DFT results

Formula; Space group; Case; Functional; Remark; Result
orthorhombic YPb2VO6; Amm2, orthorhombic; (010) facet, 9.3 Å film; GGA-PBEsol; -; electron affinity 3.76 eV
orthorhombic InGaAlSb3; Imm2, orthorhombic; (100) facet, 11.1 Å film; GGA-PBEsol; -; ionization energy 4.59 eV
cotunnite hafnium dioxide; Pnma, orthorhombic; (001) facet, 6.5 Å film; GGA-PBE; -; ionization energy 7.43 eV
PdNiB; Pmn21; (100) surface, 6.1 Å film; DFT-LDA; doubtful: it includes the strain energy of another functional's geometry; surface energy 2.42 J/m2
NiPd; -; (110) film, about 8 Å thick ({100} on the underlying cubic axes), with Co for the outermost Ni; GGA-PBEsol; -; "mean distance to the nearest neighbour 2.520 Å; height between the outermost atoms 5.752 Å; distance from a replaced site to the nearest atom of the rest of the film 2.495 Å"
trigonal AgGaSeTe; P3m1, trigonal; (11-20) facet, 3.8 Å film; DFT-LDA; doubtful: the cells may differ in a second way, such as a distortion that only some of them made, so their differences needn't come from the stated change; electron affinity 4.25 eV
ZrVCoSi2; I-4m2; Ge substituting for Si, 25% Ge; PW91; -; "density of states within about 0.4 eV of the Fermi level 0.812 states/eV per atom; spin polarisation near the Fermi level 16.83 %; net spin moment of the cell 3.899 μB; largest spin moment on one atom 0.920 μB"
phosphorus; -; two-dimensional structure, under +0.8% of biaxial strain in its plane; GGA-PBE; -; "lattice constant a 3.326 Å; lattice constant b 4.660 Å; height between the outermost atoms 2.099 Å"
4H-gallium(II) selenide; -; two-dimensional structure, 1 layer; r2SCAN+D3(BJ); -; formation energy -0.63 eV/atom
cubic NiPdSi; F-43m, cubic; (110) facet, 3.9 Å film; GGA-PBEsol; doubtful: it includes the strain energy of another functional's geometry; surface energy 1.61 J/m2
CaAl2Si2; P-3m1; neutral Si vacancy, under +1% of biaxial strain in the (0001) plane, 30-atom cell, from the pure elements; GGA-PBE; -; formation energy 1.78 eV
Be3Cu; C2/m; -; DFT-LDA; -; density of states within about 0.4 eV of the Fermi level 0.159 states/eV per atom
hexagonal chromium monosilicide; P63/mmc, hexagonal; (11-20) facet, 4.2 Å film; DFT-LDA; doubtful; "density of states within about 0.2 eV of the Fermi level 0.485 states/eV per atom; spin polarisation near the Fermi level 8.81 %"
Cu4In3GaO8; P-3m1; neutral In vacancy (site 2 of 2), 48-atom cell; GGA-PBEsol; -; "mean outward shift of the defect site's first shell of neighbours 0.243 Å; largest shift of a host atom 0.245 Å"
tetragonal Ba2Mg; I4/mcm, tetragonal; (101) facet, 5.6 Å film; GGA-PBEsol; -; work function 2.46 eV
MgCdZnO3; Cm; -; GGA-PBEsol; -; shortest distance between two atoms 1.962 Å
tetragonal CaBiS2F; P4/nmm, tetragonal; two-dimensional structure, 2 layers; r2SCAN+D3(BJ)-ATM; -; ionization energy 5.03 eV
tetragonal MnPdNiAl; P4mm, tetragonal; (110) facet, 8.3 Å film; GGA-PBE; -; "mean distance to the nearest neighbour 2.490 Å; distance between the film's outermost nuclei 6.493 Å; shortest distance between two atoms 2.386 Å"
orthorhombic GaTeCl; Pnnm, orthorhombic; -; HSE06+D3(BJ)-ATM; -; computed smallest direct gap 3.216 eV
orthorhombic Cd2HgSSe2; Imm2, orthorhombic; -; Stillinger-Weber (force field); -; lowest optical phonon at the zone centre (negative if imaginary) 69.99 cm⁻¹
orthorhombic GaAl2N3; Imm2, orthorhombic; (010) facet, 18.7 Å film; GGA-PBEsol; -; surface energy 2.43 J/m2
monoclinic WMo; P21/m, monoclinic; -; GGA-PBEsol; -; "density of states within about 0.2 eV of the Fermi level 0.516 states/eV per atom; mean Fermi velocity 7.386 10⁵ m/s"
HfTi3N4; Cmmm; under +1% of biaxial strain in the (001) plane ({110} on the underlying cubic axes); GGA-PBEsol; -; "lattice constant a 6.115 Å; lattice constant b 8.665 Å; lattice constant c 3.020 Å"
LiDyS2; R-3m; -; MACE-MPA-0 (machine-learned potential); -; volume 20.5 Å³/atom